Computed values

* Si3Ge (P-4m2) with a substitutional Pb concentration of 7.5×10²⁰/cm³ (2.08% of Si lattice sites), ordered alloy host, neutral dopants in a periodic supercell, site with 2 Si and 2 Ge neighbors, lattice fixed at undoped r2SCAN values, C_2v site, without spin-orbit coupling: HSE06 on r2SCAN geometries (remark: not checked against measurements; another form is close in energy, and other methods may prefer it) energy of the conduction valley at 0.33 along Γ→Z above the CBM, undoped host 0.179 eV, doping-induced change in the separation from the CB minimum of the conduction valley at 0.33 along Γ→Z -0.011 eV
* gallium arsenide (GaAs), substitutional Ir impurity at the Ga site, +1 charge state with 1 unpaired e⁻: PBEsol (remark: rough, as its electronic state depends on the k-points) d_Ir–As (4 nearest As) 2.37 angstrom, Ir–As stretching force constant for the 4 nearest As neighbors 9.6 eV/Å²
* bare rutile SnO2(110), recoil ejection of Sn from the surface, kick along the outward normal to the Sn atom, which has 5 Sn-O bonds to the surface and lies 1.59 Å below the highest atom, 1.29 nm² cell at 0 K, one trajectory after a recoil of 16.08 eV: r2SCAN molecular dynamics force on tin directed back towards the surface at 89.61 fs 3.01 eV/Å, force on tin directed back towards the surface at 110.61 fs 1.44 eV/Å, force on tin directed back towards the surface at 134.61 fs 0.83 eV/Å
* bare Ni(111) surface, surface Ni atom (bonded to 9 Ni, and to Ti of the adsorbate; level with the adsorbate-free surface's top heavy atom; one of 2 alike) beside the adsorbed product of the step Ti(NMe2)4 → Ti(NMe2)3* + NMe2*, θ = 1.20 nm⁻²: r2SCAN on r2SCAN+rVV10 geometries (remark: the product may have lower forms) ground-state Bader charge of Ni -0.09 e, q_Bader(Ni) with the core hole (hole charge included) 0.09 e, site-resolved Ni spin moment in the electronic ground state 0.67 μB, Ni local magnetic moment (spin part, with core hole) -0.03 μB, range of initial-state Ni 2p3/2 core-level shifts among like atoms (max − min) 0.22 eV
* aqueous cleavage of the Si-O bond of Si(OH)2F-OH by F⁻ with NH4⁺, reactants plus 3 explicit H2O, preformed etchant complex conc. 1 M, associative mechanism: DLPNO-CCSD(T)/CBS//B3LYP-D4 plus ωB97M-V/SMD solvation (remark: this method missed its lab check; in ωB97M-V/SMD it lies below a neighboring minimum, so is no barrier from that side) free energy of the second transition state (2 hydrogen transfers) with respect to the isolated reactants at 25 °C 44.8 kJ/mol
* aqueous-phase H2O2 oxidation of the Si(OH)3-SiH(SiH3)2 cluster model of Si at its Si-Si bond, explicit solvation by 3 extra waters, 1 molar etchant, oxidation in more than one elementary step: ωB97M-V/SMD//B3LYP-D4 (remark: this method missed its lab check) ΔE_el(separated reactants → product complex) -579.9 kJ/mol
* CH3 on CO-precovered Rh(211) (9.4 CO/nm²), supercell area of 1.07 nm²: RPBE//rev-vdW-DF2 (remark: the same calculation in rev-vdW-DF2 missed its lab check on clean surfaces; the layer rearranges into a higher form than its reference, and a lower one may exist) binding energy to the surface (negative if bound) -0.59 eV, weakening of adsorption relative to the clean surface (positive if weaker) 1.29 eV
* interstitial F at the coincidence interface of B20 CoSi(001) with TiN(001), one solute atom per 0.77 nm², matched at 4:9 surface cells, rotated by 0°, TiN strained by -2.4% and -2.4%: RPBE (remark: the same calculation in r2SCAN missed its lab check; an idealized interface, with no sites tried inside the TiN; the interface was relaxed in a higher electronic state; the host has moments that may be an artifact) Rice-Wang embrittlement energy per solute atom, signed negative for embrittlers and positive for cohesion enhancers, solute ending up on the CoSi fracture surface -2.09 eV
* Zr atom inserted into amorphous InGaZnO4, q = +4, cell-to-cell mean: r2SCAN (remark: not checked against measurements; a learned potential made the glass; a lower path may be missing) barrier for 10 Å migration out of its deepest site 4.03 eV
* a 6-atom Cu cluster on bare Ge(100), with buckled dimers (p(2×2)), lowest form found, unreacted with the surface: PBEsol (remark: the same calculation in r2SCAN+rVV10 missed its lab check; an atom lies within the surface; includes a change of depth between the clusters; rests on an intact structure that is metastable against reacting with the surface) binding energy relative to separate adsorbed clusters of 4 and 2 atoms (positive if bound) 0.12 eV, binding energy relative to separate adsorbed clusters of 3 and 3 atoms (positive if bound) 0.08 eV
* gallium nitride (GaN), complex of a substitutional Cd impurity at the Ga site and a N monovacancy, charge +1, spin 1/2, about Cs symmetry, nucleus: Cd with 3 N at 2.17 to 2.18 Å, part of the defect and with the most spin: HSE06 (remark: this charge is never the stable one; the isotropic part lacks core polarization) principal component of the ¹¹¹Cd A tensor smallest in absolute value -344 MHz, principal component of the ¹¹¹Cd A tensor intermediate in absolute value -346 MHz, principal component of the ¹¹¹Cd A tensor largest in absolute value -512 MHz
* amorphous HfO2 surface with OH at an areal density of 6.7 nm⁻², surface O atom (bonded to Hf, and to Hf of the adsorbate; 0.3 Å below the adsorbate-free surface's top heavy atom) beside the adsorbed product of the step O-H* + O-Hf(NMe2)3* → (O)2Hf(NMe2)2* + HNMe2 (earlier: Hf(NMe2)4 binds at O-H and loses NMe2 as HNMe2), θ = 0.84 nm⁻²: r2SCAN ΔSCF on r2SCAN+rVV10 geometries (remark: its lab check passed, but had no case like this; one small patch, and a learned potential made the glass; the product may have lower forms) E_B(O 1s) (adsorbate-free surface E_vac = 0, calibrated to one experimental line) 534.09 eV, oxygen 1s core-electron binding energy shift (ΔCEBE) from the same level in the substrate -0.26 eV, O 1s BE shift from the substrate line (initial-state part only) -0.40 eV, final-state relaxation term in BE(O 1s) − BE(substrate O 1s) 0.14 eV